First-principles data

Crystal & System & Method & Remark & E_c,int from the path's maximum slope, forward direction [MV/cm] & Backward intrinsic coercive field (maximum-slope estimate from the switching path) [MV/cm] \\
\hline
polar orthorhombic (space group No. 29) HfO₂ with Ce on 12.5% of cation sites, the dopants arranged to fill adjacent cation planes normal to c in turn & Hf₂₈Ce₄O₆₄ cell, zero applied stress, homogeneous P reversal with polar → spacer and spacer → polar layer transformation & LDA & the same calculation in r2SCAN+rVV10 missed its lab check; another path to the same state is lower; real films switch at far lower fields & 18.2 & 18.1 \\
wurtzite-type GaN with scandium substituted on 16.7% of the cation sites & ε = +2% (biaxial), (0001) film, Ga₄₀Sc₈N₄₈ SQS supercell, collective wurtzite-to-wurtzite inversion via the layered-hexagonal geometry & r2SCAN & the same calculation in r2SCAN+rVV10 missed its lab check; real films switch at far lower fields & 28.4 & 28.6 \\
wurtzite-type AlN with lutetium substituted on 8.33% of the cation sites & ε = -1% (biaxial), (0001) film, Al₄₄Lu₄N₄₈ SQS supercell, collective wurtzite-to-wurtzite inversion via the layered-hexagonal geometry & LDA & the same calculation in r2SCAN+rVV10 missed its lab check; real films switch at far lower fields & 38.1 & 38.1 \\
polar orthorhombic (Pca21) Hf0.5Zr0.5O2 with Zn on 6.25% of the cation sites and compensating vacancies on 3.12% of the O sites & stress-free, one quasi-random Hf15Zr15Zn2O62 cell, uniform polarization reversal through the tetragonal structure & r2SCAN & the same calculation in r2SCAN+rVV10 missed its lab check; real films switch at far lower fields & 10.6 & 8.1 \\
polar orthorhombic HfO₂ (space group 29) with cation-site Ca at 3.12% and compensating O vacancies on 1.56% of the O sublattice & (111)-oriented film at 0% epitaxial strain, biaxial, one Hf₃₁CaO₆₃ special quasirandom structure, uniform switching through the Pbcm phase, oxygen ions passing through the cation planes & PBEsol & the same calculation in r2SCAN+rVV10 missed its lab check; real films switch at far lower fields & 19.8 & 18.6 \\
polar orthorhombic Hf₀.₅Zr₀.₅O₂ (space group 29) with cation-site Ca at 3.12% and compensating O vacancies on 1.56% of the O sublattice & zero stress, single Zr₁₆Hf₁₅CaO₆₃ SQS, homogeneous polarization switching via Pbcm, O ions crossing the cation planes & r2SCAN & the same calculation in r2SCAN+rVV10 missed its lab check; real films switch at far lower fields & 17.5 & 17.5 \\
polar orthorhombic ZrO₂ (space group 29) with cation-site Y at 6.25% and compensating O vacancies on 1.56% of the O sublattice & ε = -2% (biaxial), (001) film, Zr₃₀Y₂O₆₃ SQS supercell, uniform P reversal, spacer and polar layers trading places & r2SCAN & the same calculation in r2SCAN+rVV10 missed its lab check; real films switch at far lower fields & 7.5 & 5.1 \\
polar orthorhombic (Pca21) Hf0.5Zr0.5O2 with Ga on 6.25% of the cation sites and compensating vacancies on 1.56% of the O sites & (001) film at -1% biaxial strain, one quasi-random Hf15Zr15Ga2O63 cell, uniform polarization reversal through the tetragonal structure & r2SCAN+rVV10 & this method missed its lab check; real films switch at far lower fields & 7.7 & 5.2 \\
Gd,Ti-codoped polar orthorhombic (Pca2_1) HfO₂ with Gd on 6.25% and Ti on 3.12% of the cation sites and compensating vacancies on 1.56% of the O sites & zero stress, single Hf₂₉Gd₂TiO₆₃ SQS, homogeneous polarization switching via Pbcm, O ions crossing the cation planes & LDA & the same calculation in r2SCAN+rVV10 missed its lab check; real films switch at far lower fields & 17.5 & 19.2 \\
polar orthorhombic HfO₂ (space group 29) with cation-site Sc at 6.25% and compensating O vacancies on 1.56% of the O sublattice & zero stress, single Hf₃₀Sc₂O₆₃ SQS, homogeneous polarization switching via Pbcm, O ions crossing the cation planes & r2SCAN+rVV10 & this method missed its lab check; real films switch at far lower fields & 18.4 & 18.1 \\
polar orthorhombic (Pca21) Hf0.5Zr0.5O2 with Ga on 3.12% of the cation sites and F on 1.56% of the anion sites & stress-free, one quasi-random Zr16Hf15GaO63F cell, uniform polarization reversal with oxygen crossing the cation planes, through Pbcm & PBEsol & the same calculation in r2SCAN+rVV10 missed its lab check; real films switch at far lower fields & 14.7 & 14.7 \\
Pca2₁ HfO₂ & (011) film, +1% biaxial strain, homogeneous switching via Pbcm with O crossing the cation planes & r2SCAN+rVV10 & this method missed its lab check; real films switch at far lower fields & 17.3 & 17.3 \\
wurtzite-type AlN with gadolinium substituted on 41.7% of the cation sites & cell relaxed to zero stress, single Al₂₈Gd₂₀N₄₈ SQS, all units switched together via the layered hexagonal phase & LDA & the same calculation in r2SCAN+rVV10 missed its lab check; real films switch at far lower fields & 16.7 & 19.9 \\
polar orthorhombic (Pca21) Hf0.5Zr0.5O2 with La on 6.25% of the cation sites and compensating vacancies on 1.56% of the O sites & (001) film at -1% biaxial strain, one quasi-random Hf15Zr15La2O63 cell, uniform polarization reversal with oxygen crossing the cation planes, through Pbcm & LDA & the same calculation in r2SCAN+rVV10 missed its lab check; real films switch at far lower fields & 18.1 & 17.8 \\
wurtzite-type AlN with boron substituted on 12.5% of the cation sites & cell relaxed to zero stress, single Al₄₂B₆N₄₈ SQS, all units switched together via the layered hexagonal phase & r2SCAN & the same calculation in r2SCAN+rVV10 missed its lab check; real films switch at far lower fields & 33.5 & 33.5 \\
wurtzite-type AlN with indium substituted on 33.3% of the cation sites & ε = +3% (biaxial), (0001) film, Al₃₂In₁₆N₄₈ SQS supercell, collective wurtzite-to-wurtzite inversion via the layered-hexagonal geometry & r2SCAN+rVV10 & this method missed its lab check; real films switch at far lower fields & 28.1 & 28.8 \\
polar orthorhombic Hf₀.₅Zr₀.₅O₂ (space group 29) with cation-site Al at 6.25% and compensating O vacancies on 1.56% of the O sublattice & (111)-oriented film at -2% epitaxial strain, biaxial, one Hf₁₅Zr₁₅Al₂O₆₃ special quasirandom structure, uniform switching through the Pbcm phase, oxygen ions passing through the cation planes & r2SCAN+rVV10 & this method missed its lab check; the polar phase is strongly distorted; real films switch at far lower fields & 17.1 & 14.0 \\
O-deficient orthorhombic Pca2_1 Hf₀.₅Zr₀.₅O₂ with uncompensated vacancies on 1.56% of the O sites & zero external stress, single Hf₁₆Zr₁₆O₆₃ SQS cell, concerted ferroelectric switching via tetragonal geometry & LDA & the same calculation in r2SCAN+rVV10 missed its lab check; real films switch at far lower fields & 14.6 & 14.4 \\
wurtzite AlN doped with Hf (6.25% of cation sites), charge-compensated by cation vacancies (2.08% of cation sites) & cell relaxed to zero stress, single Al₄₄Hf₃N₄₈ SQS, all units switched together via the layered hexagonal phase & r2SCAN+rVV10 & this method missed its lab check; real films switch at far lower fields & 23.8 & 23.8 \\
La/F co-substituted polar orthorhombic HfO₂, La at 12.5% of the cation sublattice and F at 6.25% of the anion sublattice & stress-free, one SQS (Hf₂₈La₄O₆₀F₄), homogeneous switching, polar layers become spacers and spacers become polar & LDA & the same calculation in r2SCAN+rVV10 missed its lab check; another path to the same state is lower; real films switch at far lower fields & 19.3 & 15.1 \\
polar orthorhombic (Pca21) HfO2 with Ta on 12.5% of the cation sites and compensating vacancies on 3.12% of the cation sites & stress-free, one quasi-random Hf27Ta4O64 cell, uniform polarization reversal with oxygen crossing the cation planes, through Pbcm & PBEsol & the same calculation in r2SCAN+rVV10 missed its lab check; real films switch at far lower fields & 20.9 & 22.5 \\
wurtzite GaN co-doped with Mg (16.7% of cation sites) and Zr (16.7% of cation sites) & cell relaxed to zero stress, single Ga₃₂Mg₈Zr₈N₄₈ SQS, all units switched together via the layered hexagonal phase & PBEsol & the same calculation in r2SCAN+rVV10 missed its lab check; real films switch at far lower fields & 20.0 & 20.7 \\
polar orthorhombic (Pca21) HfO2 with Al on 3.12% of the cation sites, Sc on 3.12% of the cation sites and compensating vacancies on 1.56% of the O sites & stress-free, one quasi-random Hf30AlScO63 cell, uniform polarization reversal through the tetragonal structure & PBEsol & the same calculation in r2SCAN+rVV10 missed its lab check; real films switch at far lower fields & 17.4 & 11.7 \\
wurtzite GaN with Sc on 41.7% of the cation sites & (0001) film at +3% biaxial strain, one quasi-random Ga28Sc20N48 cell, uniform polarization reversal through the layered hexagonal structure & r2SCAN+rVV10 & this method missed its lab check; real films switch at far lower fields & 12.4 & 12.5 \\
polar orthorhombic (Pca21) HfO2 with Ti on 6.25% of the cation sites & (111) film at -3% biaxial strain, one quasi-random Hf30Ti2O64 cell, uniform polarization reversal with oxygen crossing the cation planes, through Pbcm & r2SCAN+rVV10 & this method missed its lab check; real films switch at far lower fields & 16.1 & 15.0 \\
polar orthorhombic (Pca21) ZrO₂ with Y on 6.25% of the cation sites and Nb on 6.25% of the cation sites & ε = 0% (biaxial), (001) film, Zr₂₈Y₂Nb₂O₆₄ SQS supercell, uniform P reversal, spacer and polar layers trading places & PBEsol & the same calculation in r2SCAN+rVV10 missed its lab check; real films switch at far lower fields & 8.0 & 9.1 \\
Y/F co-substituted polar orthorhombic HfO₂, Y at 12.5% of the cation sublattice and F at 6.25% of the anion sublattice & stress-free, one SQS (Hf₂₈Y₄O₆₀F₄), homogeneous switching, polar layers become spacers and spacers become polar & r2SCAN+rVV10 & this method missed its lab check; another path to the same state is lower; real films switch at far lower fields & 20.5 & 9.5 \\
Si-doped polar orthorhombic (Pca2_1) Hf₀.₅Zr₀.₅O₂ with Si on 3.12% of the cation sites and uncompensated vacancies on 1.56% of the O sites & stress-free, one SQS (Zr₁₆Hf₁₅SiO₆₃), homogeneous switching, polar layers become spacers and spacers become polar & PBEsol & the same calculation in r2SCAN+rVV10 missed its lab check; real films switch at far lower fields & 15.6 & 18.1 \\
cerium-doped Hf₀.₅Zr₀.₅O₂ in the polar Pca2_1 phase, Ce on 3.12% of cation sites & stress-free, one SQS (Zr₁₆Hf₁₅CeO₆₄), homogeneous switching, polar layers become spacers and spacers become polar & r2SCAN & the same calculation in r2SCAN+rVV10 missed its lab check; another path to the same state is lower; real films switch at far lower fields & 13.2 & 12.9 \\
wurtzite Al0.75Sc0.25N with Hf on 8.33% of the cation sites and C on 8.33% of the anion sites & stress-free, one quasi-random Al32Sc12Hf4C4N44 cell, uniform polarization reversal through the layered hexagonal structure & r2SCAN+rVV10 & this method missed its lab check; real films switch at far lower fields & 13.9 & 11.3 \\
wurtzite-type Al₀.₆₇Sc₀.₃₃N with yttrium substituted on 4.17% of the cation sites & cell relaxed to zero stress, single Al₃₀Sc₁₆Y₂N₄₈ SQS, all units switched together via the layered hexagonal phase & LDA & the same calculation in r2SCAN+rVV10 missed its lab check; real films switch at far lower fields & 8.1 & 8.7 \\
wurtzite-type Al₀.₆₇Sc₀.₃₃N with gallium substituted on 8.33% of the cation sites & ε = +1% (biaxial), (0001) film, Al₂₈Sc₁₆Ga₄N₄₈ SQS supercell, collective wurtzite-to-wurtzite inversion via the layered-hexagonal geometry & r2SCAN & the same calculation in r2SCAN+rVV10 missed its lab check; real films switch at far lower fields & 19.6 & 19.6 \\